Simulation summary

formula; system; method; remark; transition-state energy (relative to the separated reactants) [eV]; activation barrier (from the adsorbed state) [eV]; reaction energy (from the separated reactants to the adsorbed products) [eV]; reaction energy (from the separated reactants to the separated products) [eV]
a-SiO2 slab with 4.1 surface OH per nm²; "reaction O-[C3H9Si]* + AlEt3 → O-AlEt2* + [C3H9Si]Et (AlEt3 = triethylaluminium) at a full inhibitor layer of (dimethylamino)trimethylsilane (bound by SiMe3(NMe2) + H* → SiC3H9* + C2H7N; 2.8 per nm²), 1.45 nm² cell"; ωB97M-V//r²SCAN+rVV10; "not checked against measurements; one patch of a glass that a learned potential made; the slab has a lower form"; 1.04; 1.84; -1.95; -1.36